Simulation summary

With r²SCAN+rVV10, we obtain for orthorhombic LaYRhCu (space group Amm2) an E_f of -0.50 eV/atom.
Calculations on Cu6TaVTe8 (space group P-4m2) with v2-sregTM yield a directionally averaged hole effective mass (harmonic mean) of 0.436 m₀.
Calculations on tetragonal Ta4AlSi (space group I422) with HSE06 yield a N(E) within ~0.4 eV of EF of 0.453 states/eV per atom.
With PET-OMAD-S (machine-learned potential), we obtain for orthorhombic AgPdO2 (space group Pmmm) a GH of 14.10 GPa, a modulus of elasticity (Hill average) of 40.80 GPa, a Poisson's ratio (Hill) of 0.447, an isotropic aggregate VP of 4.399 km/s, a transverse elastic wave velocity in the polycrystal of 1.360 km/s and a Debye temperature derived from elastic moduli of 194.1 K.
With HSE06, we obtain for cubic MgZrRu4 (space group F-43m) (under biaxial strain of +1% in the (001) plane) a lowest optical phonon frequency at Γ (imaginary shown as negative) of -37.08 cm^-1.
With r2SCAN, we obtain for orthorhombic HfAgGa (space group Amm2) a theoretical density of 11.06 g cm⁻³, a nearest-neighbor distance averaged over all atoms of 2.723 angstrom, a lattice parameter a of 3.087 angstrom, a b lattice parameter of 4.474 angstrom, a cell parameter along the c axis of 7.742 angstrom and a mean distance between the hafnium site and the 14 closest atoms of 3.019 angstrom.
Calculations on GeClBr (space group C2/m) (at 2 GPa) with rVV10 (remark: without LO-TO splitting) yield a highest Γ-point phonon frequency of 217 cm^-1.
Calculations on monoclinic Hf2PTe2 (space group C2/m) with r²SCAN+D3(BJ) yield a V/N of 24.6 Å3/atom.
With HSE06+D3(BJ), we obtain for Te2P2Se (space group C2/m) a calculated VBM–CBM gap of 0.57 eV.
Calculations on tetragonal cadmium orthosilicate (space group I-42d) with MACE-MPA-0 (machine-learned potential) yield a lowest optical phonon frequency at Γ (imaginary shown as negative) of 60.10 cm^-1.
Calculations on WTiSi3C5 (space group P3m1) with OFR2 yield an E_f of 0.00 eV/atom.
Calculations on tetragonal InPS4 (space group I-4) (ε_[001] = +1%, uniaxial) with r2SCAN yield an E_strained − E_unstrained of 0.117 meV per atom and a uniaxial tensile stress (negative in compression) of 0.148 GPa.
Calculations on cubic FrRbLuInI6 (space group F-43m) with HSE06 (remark: doubtful: it includes the strain energy of another functional's geometry) yield a ΔE_mix vs. Fm-3m Fr2LuInI6 and Fm-3m Rb2LuInI6 of 0.125 meV per atom.
With HSE06, we obtain for monoclinic CuCd2InSe4 (space group Cm) an E_f of -0.65 eV/atom.
Calculations on orthorhombic Pd5In (space group Cmmm) with PET-OMat-S (machine-learned potential) yield an E_f of -0.32 eV/atom.
Calculations on rhombohedral Sc3GaAlN5 (space group R3m) (ε_[0001] = +1.5%, uniaxial) with r2SCAN yield a V/N of 13.1 Å3/atom.
Calculations on LaTiZnGe2 (space group I-4m2) with PET-OMat-S (machine-learned potential) yield a lowest optical phonon frequency at Γ (imaginary shown as negative) of 97.71 cm^-1.
Calculations on tetragonal PbSr3S4 (space group P4/mmm) with LDA yield a C13 of 18.94 GPa, a C33 of 141.0 GPa, a C44 of 22.10 GPa, a Poisson's ratio (Hill) of 0.257, an isotropic aggregate VP of 4.681 km/s and a transverse elastic wave velocity in the polycrystal of 2.676 km/s.
Calculations on Sr2Zn2In2CdGa3 (space group C2) with r2SCAN yield a theoretical density of 6.150 g cm⁻³, a nearest-neighbor distance averaged over all atoms of 2.784 angstrom, a lattice parameter a of 6.354 angstrom, a b lattice parameter of 11.38 angstrom, a cell parameter along the c axis of 6.398 angstrom and a β angle of the conventional unit cell of 90.01 degrees.
Calculations on orthorhombic Hf2NiAl (space group Pmm2) with r2SCAN yield a N(E) within ~0.2 eV of EF of 0.807 states/eV per atom and a mean magnitude of the group velocity on the Fermi surface of 2.479 10⁵ m/s.
With r2SCAN, we obtain for PdCuSb2 (space group P-3m1) (on the lattice of PdAuSb2) a phonon-limited in-plane resistivity ρab at 300 K of 18.33 μΩ·cm, a c-axis ρe-ph at 300 K of 31.29 μΩ·cm, a total EPC strength λ of 0.636 and a 300 K electron mean free path of 6.276 nm.
With HSE06, we obtain for In3GaAs3Sb (space group R3m) an E_f of -0.33 eV/atom.
With r2SCAN, we obtain for AlB2-type yttrium disilicide a N(E) within ~0.2 eV of EF of 0.553 states/eV per atom and a mean magnitude of the group velocity on the Fermi surface of 7.393 10⁵ m/s.
Calculations on cubic Gd3ScC (space group Pm-3m) (same cell size and shape as Gd3ScO) with optB86b-vdW+U yield a N(E) within ~0.2 eV of EF of 1.227 states/eV per atom, a spin polarization around the Fermi energy of 14.80 % and a largest atomic spin magnetic moment of 7.014 Bohr magnetons.